crystal & case & method & remark & mean effective coordination number (ECoN) of Ca & average Ca–ligand distance in the first coordination shell [Å] & mean Ca Bader charge [e] & minimum Ca–oxygen vacancy separation [Å] & mean change of the bond vectors well away from the dopants [Å] \\
\hline
isolated slab with 6 metal-atom layers built from bulk ferroelectric Pca21 ZrO$_2$ in the (001) orientation & polar axis c, 1×2 cell, with 2 × (OH⁻ added on the positive face and H⁺ added on the negative face), doped with 1 Ca for Zr and 1 O vacancy per 53 Å² cell, dopants in the outermost cation layer at the polarization's negative face & r2SCAN+rVV10 & not checked against measurements; includes a lasting rearrangement of the host & 4.8 & 2.355 & 1.62 & 2.37 & 0.01 \\